DFT results

With r2SCAN+rVV10, we obtain for a top Zr atom (originally bonded to 6 F) carrying 3 hfac (the surface has 3 F fewer) on non-crystalline ZrF4 (1.39 nm² cell) (remark: a state may be metastable; crowded by its periodic images; one site of one small amorphous model) a Bader charge q of the zirconium atom of 2.87 e, a total Bader charge of the ligands of -1.96 e, an outward displacement of the Zr atom of 0.09 Å, a shortest Zr–surface bond length of 2.09 Å and a number of unbroken bonds between the Zr atom and the surface of 4.
Calculations on a top Zr atom (originally bonded to 6 F; already out on the surface, 6.4 Å from its lattice site) carrying 1 OCH3 (the surface has 1 F fewer) on fluorinated monoclinic ZrO2(-111), with 18.0 F per nm² (in a rebuilt form of the surface, 1.33 nm² cell) with r2SCAN+rVV10 (remark: includes a rearrangement of the surface; the surface has many rebuilt forms, and lower ones may exist; the surface is metastable, as it has a lower form) yield a Bader charge q of the zirconium atom of 2.79 e, a total Bader charge of the ligands of -0.57 e, an outward displacement of the Zr atom of -2.73 Å, a shortest Zr–surface bond length of 2.04 Å and a number of unbroken bonds between the Zr atom and the surface of 6.